Calculated properties

a-In-Zn-O (cation ratio In:Zn = 5:1), In atom (bonded to 6 O; to 5 O without the defect; 2.65 Å from the defect) at interstitial H (charge +1; as a hydroxyl; nearest metals In at 2.5 Å, In at 2.6 Å, In at 2.7 Å, In at 2.9 Å and In at 3.0 Å)
functional: r²SCAN
remark: such values missed their lab check, which had only other elements; a learned potential made the glass
quadrupole coupling C_Q of ¹¹⁵In: 173 MHz
field-gradient asymmetry η: 0.69

the gas-phase dissociation TaCl4(O2CH) → TaCl3(O2CH) + Cl
functional: PBE0-D3(BJ)//ωB97X-D3(BJ)
remark: not checked against measurements
bond dissociation energy at 0 K: 3.82 eV